DFT results

| Formula | Space group | Case | Method | Remark | Result |
|---|---|---|---|---|---|
| MoZrTa2C4 | #47 | - | r²SCAN | - | average volume per atom 11.3 Å³/atom |
| Co4Y2SiGeAs2 | #38 | - | OFR2 | doubtful: it includes the strain energy of another functional's geometry | ΔH_f -0.76 eV/atom |
| ordered Si0.5Ge0.1Sn0.4 | #119 | at a pressure of 4 GPa | r2SCAN+rVV10 | - | calculated min. direct gap 0.393 eV |
| RaSrBr4 | R-3m | +3% biaxial strain in the (0001) plane | PBEsol | - | average volume per atom 36.6 Å³/atom |
| CuNiCoTa | #47 | - | HSE12 | doubtful: a missing or small moment may come from starting with too little spin, or none; without LO-TO splitting | highest optical phonon frequency at Γ 245 cm⁻¹ |
| InAlAg2SeS3 | #1 | - | SCAN | doubtful: it includes the strain energy of another functional's geometry | ΔE_mix vs. C2 Ag2In2SeS3 and C2 Ag2Al2SeS3 1.096 meV atom⁻¹ |
| Ge5C | #156 | - | PET-OMAD-S (machine-learned potential) | - | average volume per atom 18.9 Å³/atom |
| ZnBa2SeO6 | #225 | (001) biaxial strain, ε_∥ = +2.4%, ε_⊥ = 0 | PBEsol | - | elastic strain energy 11.07 meV atom⁻¹; ⟨σ_∥⟩ (tension positive) 5.306 GPa |
| CoMnP4 | #10 | - | AM05 | - | calculated VBM–CBM gap 0.00 eV |
| Mn3Ti2Y | #123 | - | PBEsol | - | transverse elastic wave velocity in the polycrystal 2.831 km s⁻¹; Debye temperature from elastic constants 383.5 K |
| Ga2Mn2La | #139 | - | PBEsol | not the ground state | average volume per atom 18.2 Å³/atom |
| 2H graphite (C) | - | +2% [1-100] uniaxial strain, lateral dimensions fixed | vdW-DF3-opt1 | - | minimum optical phonon frequency ω_min at the Γ point (imaginary modes negative) 48.15 cm⁻¹ |
| MgCaRb2Sb2 | #115 | - | AK13 | - | average high-frequency dielectric constant 5.197; static refractive index n(0) averaged over directions 2.280 |
| BiSb3S6 | #8 | at a pressure of 1 GPa | PET-OMAD-S+D3(BJ) (machine-learned potential) | without LO-TO splitting | highest optical phonon frequency at Γ 298 cm⁻¹ |
| Tl2Li3Br5 | #12 | -0.5% isotropic strain within the (001) plane | r²SCAN | without LO-TO splitting | highest optical phonon frequency at Γ 348 cm⁻¹ |
| purple plague (Al2Au) | #225 | +2.4% isotropic strain within the (001) plane | r2SCAN+SOC | - | electronic DOS in a window of about ±0.2 eV centered on the Fermi energy 0.286 states/eV per atom; ⟨v_F⟩ 10.55 10⁵ m/s |